When the (010) surface of Ca2PdAu (space group P21/m) (8.9 Å film) is calculated with r2SCAN, the theoretical E_g is 0.00 eV.

When orthorhombic Bi2Se2ICl (space group Pmn21) is calculated with HSE06@PBE, the theoretical E_g is 2.15 eV.